With rVV10, we obtain for BiSbOS2 in P4/nmm (+1.5% biaxial strain in the (001) plane) an energy relative to the unstrained cell of 5.134 meV/atom and a mean in-plane stress, positive in tension of 2.447 GPa.

Calculations on SrCaNI in P-3m1 (-1% biaxial strain in the (0001) plane) with MACE-MPA-0+D3(BJ) (machine-learned potential) yield an energy relative to the unstrained cell of 1.942 meV/atom and a mean in-plane stress, positive in tension of -1.310 GPa.

With r²SCAN, we obtain for Sr2MgSb2 in Cmc2_1 (-2.4% uniaxial strain along [001]) an energy relative to the unstrained cell of 1.670 meV/atom and a uniaxial stress, positive in tension of -0.638 GPa.

With PET-OMat-S (machine-learned potential), we obtain for MgZnPb2As4 in I-4 (+1.2% uniaxial strain along [100]) an energy relative to the unstrained cell of 0.440 meV/atom and a uniaxial stress, positive in tension of 0.392 GPa.

With LDA, we obtain for Si3GeSn2 in I-4m2 (+3% biaxial strain in the (001) plane) an energy relative to the unstrained cell of 15.16 meV/atom and a mean in-plane stress, positive in tension of 3.119 GPa.

Calculations on Ge3Si2 in R-3m (+4.5% biaxial strain in the (0001) plane) with PET-OMAD-S (machine-learned potential) yield an energy relative to the unstrained cell of 41.35 meV/atom and a mean in-plane stress, positive in tension of 6.314 GPa.

Calculations on Bi2OS2 in Ibam (+4.5% shear strain between [100] and [001]) with r2SCAN+D3(BJ) yield an energy relative to the unstrained cell of 2.398 meV/atom and a shear stress of 0.988 GPa.

Calculations on Ba2SrAs2 in P-3m1 (+1.5% biaxial strain in the (0001) plane, other dimensions held) with PET-OMAD-S (machine-learned potential) yield an energy relative to the unstrained cell of 3.941 meV/atom and a mean in-plane stress, positive in tension of 1.160 GPa.

Calculations on Ba2PbF6 in Immm (+1.6% biaxial strain in the (010) plane, other dimensions held) with optB88-vdW yield an energy relative to the unstrained cell of 4.851 meV/atom and a mean in-plane stress, positive in tension of 2.511 GPa.

Calculations on Pb6CdSe7 in I4/mmm (+0.5% biaxial strain in the (110) plane) with r²SCAN yield an energy relative to the unstrained cell of 0.557 meV/atom and a mean in-plane stress, positive in tension of 0.609 GPa.

With PBEsol, we obtain for AlBN2 in Pmc2_1 (-2.4% biaxial strain in the (100) plane) an energy relative to the unstrained cell of 19.98 meV/atom and a mean in-plane stress, positive in tension of -16.74 GPa.

With rVV10, we obtain for AgAuS in P21/m (-1% biaxial strain in the (100) plane) an energy relative to the unstrained cell of 0.974 meV/atom and a mean in-plane stress, positive in tension of -0.683 GPa.

With PET-OMat-S (machine-learned potential), we obtain for wurtzite BP in P63mc (+1.6% uniaxial strain along [11-20]) an energy relative to the unstrained cell of 3.340 meV/atom and a uniaxial stress, positive in tension of 5.687 GPa.

With r2SCAN+D3(BJ), we obtain for NaHClBr in Cm (+1.5% biaxial strain in the (100) plane, other dimensions held) an energy relative to the unstrained cell of 1.257 meV/atom and a mean in-plane stress, positive in tension of 0.509 GPa.

With r2SCAN+rVV10, we obtain for Sr2AsCl in R-3m (+1% biaxial strain in the (0001) plane) an energy relative to the unstrained cell of 1.300 meV/atom and a mean in-plane stress, positive in tension of 0.673 GPa.

With PBEsol, we obtain for KIrS2 in R3m (+1.5% uniaxial strain along [0001]) an energy relative to the unstrained cell of 0.972 meV/atom and a uniaxial stress, positive in tension of 1.220 GPa.

Calculations on Li2O in Fm-3m (-1.5% biaxial strain in the (110) plane) with LDA yield an energy relative to the unstrained cell of 2.422 meV/atom and a mean in-plane stress, positive in tension of -3.495 GPa.

Calculations on InBN2 in P-4m2 (+1.5% biaxial strain in the (110) plane, other dimensions held) with r²SCAN yield an energy relative to the unstrained cell of 6.788 meV/atom and a mean in-plane stress, positive in tension of 7.476 GPa.

With Stillinger-Weber (force field), we obtain for CdHgZn2S4 in P-42m (+1.8% shear strain between [110] and [001]) an energy relative to the unstrained cell of 0.589 meV/atom and a shear stress of 0.496 GPa.

Calculations on cooperite (PtS) (-1.6% biaxial strain in the (110) plane) with optB86b-vdW yield an energy relative to the unstrained cell of 4.048 meV/atom and a mean in-plane stress, positive in tension of -2.137 GPa.

Calculations on B2NP in Pmc21 (-2.4% biaxial strain in the (100) plane) with PBEsol yield an energy relative to the unstrained cell of 20.86 meV/atom and a mean in-plane stress, positive in tension of -16.72 GPa.

Calculations on Zn2AlBiO6 in R3 (-3% biaxial strain in the (11-20) plane, other dimensions held) with PET-OMat-S (machine-learned potential) yield an energy relative to the unstrained cell of 21.80 meV/atom and a mean in-plane stress, positive in tension of -10.96 GPa.

With PBEsol, we obtain for MgHgO2 in R-3m (+2% uniaxial strain along [1-100]) an energy relative to the unstrained cell of 1.807 meV/atom and a uniaxial stress, positive in tension of 2.394 GPa.

Calculations on Al4NPAs2 in P-42m (+2% biaxial strain in the (001) plane) with TM yield an energy relative to the unstrained cell of 6.083 meV/atom and a mean in-plane stress, positive in tension of 2.641 GPa.